Calculated properties

We ran PET-MAD-S 1.6 (machine-learned potential) on the S(Se) defect in famatinite-type Cu₃AsSe₄ (1 out of 16) and found that its substitution energy is -0.2 eV.
We ran r2SCAN+D3(BJ) on the Si(Ge) defect in orthorhombic Sr₃GeO [No. 74] (1 out of 8) and found that its substitution energy is 0.6 eV.
When the Sb(Sn) defect (site 1 of 4) in monoclinic Sn₄GeS₄Se [No. 8] (1 out of 12) is calculated with optB88-vdW (remark: doubtful: it includes the strain energy of another functional's geometry), the substitution energy is 1.2 eV.
We ran BLYP+D3 on the Cu(Zn) defect in monoclinic CdSnZnO₃ [No. 11] (1 out of 4) and found that its substitution energy is 2.3 eV.
When Te substituting for As (next to 4 In) in In5Ga2P5As2 [Imm2] (1 in 4) is calculated with DFT (PBEsol), the substitution energy is 0.8 eV.
We ran BEEF-vdW on the Ni(In) defect (6-fold site) in trigonal Pd₂In₃ [No. 164] (1 out of 18) (remark: doubtful: it includes the strain energy of another functional's geometry) and found that its substitution energy is 1.3 eV.
When Ta substituting for Sn (site 1 of 2) in TiSn2PtSe8 [P3m1] (1 in 6) is calculated with r2SCAN meta-GGA (remark: doubtful: it includes the strain energy of another functional's geometry), the substitution energy is -1.3 eV.
When the Ga(Sn) defect (4-fold site) in orthorhombic La₂Cu₄AlSn₃ [No. 21] (1 out of 9) is calculated with DFT (PBEsol), the substitution energy is 0.1 eV.
When the Cd(Zn) defect in orthorhombic Ag₂ZnI₄ [No. 31] (1 out of 4) is calculated with DFT-LDA (remark: doubtful: it includes the strain energy of another functional's geometry), the substitution energy is 0.1 eV.
We ran r2SCAN meta-GGA on the Zr(Hf) defect (next to 12 Al, 1 Hf and 3 Ti) in rhombohedral Hf₃TiAl₈ [No. 160] (1 out of 12) and found that its substitution energy is -0.3 eV.
We ran PET-OMAD-S (machine-learned potential) on the N(C) defect (site 3 of 5) in rhombohedral WTi₂Si₂C₅ [No. 160] (1 out of 20) and found that its substitution energy is -3.0 eV.
When Cl substituting for S in CuAlSTe [I212121] (1 in 8) is calculated with r2SCAN meta-GGA, the substitution energy is 1.6 eV.
We ran r2SCAN meta-GGA on the Te(Bi) defect in orthorhombic K₄ZnBi₂ [No. 20] (1 out of 8) and found that its substitution energy is -0.6 eV.
We ran r2SCAN meta-GGA on the Zr(Mg) defect in calcium titanate-type MgAl₂O₄ (1 out of 6) (remark: doubtful) and found that its substitution energy is 4.4 eV.
When the Pt(Ir) defect in tetragonal Sr₂IrCoSi₂ [No. 115] (1 out of 4) is calculated with r2SCAN meta-GGA, the substitution energy is 0.0 eV.
We ran vdW-DF2 on Sb substituting for Si (site 1 of 2) in Ti2SiMoC4 [P3m1] (1 in 6) (remark: doubtful: it includes the strain energy of another functional's geometry) and found that its substitution energy is 2.2 eV.
We ran HSE06 hybrid DFT on the Pb(Al) defect in trigonal InAlB₄N₆ [No. 156] (1 out of 4) (remark: doubtful: it includes the strain energy of another functional's geometry) and found that its substitution energy is 10.2 eV.
When the Sn(Si) defect in Ti₃C₂Si MAX phase (1 out of 8) is calculated with HSE06 hybrid DFT (remark: doubtful: it includes the strain energy of another functional's geometry), the substitution energy is 0.6 eV.
When the I(Se) defect in rhombohedral Ag₃NO₃Se [No. 161] (1 out of 4) is calculated with DFT (PBEsol), the substitution energy is 2.0 eV.
When the P(B) defect (6-fold site) in hexagonal Ru₂B₃ [No. 194] (1 out of 24) is calculated with r2SCAN meta-GGA, the substitution energy is 0.9 eV.
We ran TM on the Au(Fe) defect in cubic MnFe₂Si [No. 225] (1 out of 16) (remark: doubtful: it includes the strain energy of another functional's geometry) and found that its substitution energy is 2.0 eV.
We ran HSE06+D3(BJ) on the Sb(Sn) defect in monoclinic HfSnS₄ [No. 12] (1 out of 6) (remark: doubtful: it includes the strain energy of another functional's geometry) and found that its substitution energy is 0.9 eV.
We ran PET-OMat-S (machine-learned potential) on In substituting for Pb in BaCaPb [Pnma] (1 in 8) and found that its substitution energy is 0.8 eV.
We ran DFT (PBEsol) on the Pb(Cu) defect in tetragonal Cu₂InGaS₄ [No. 121] (1 out of 8) and found that its substitution energy is 2.0 eV.